hybrid DFT (HSE06) run on Ge dangling bond (backed by two Ge and one Si) with added F near the interface of SiO2 on relaxed Si0.25Ge0.75(001), in the Si0.25Ge0.75, 0.5 Å away from interface 2 (remark: one site in one model; shallow levels aren't counted; a lower structure may be missing) finished: stable charge across the gap of Si0.25Ge0.75 = 0.00 e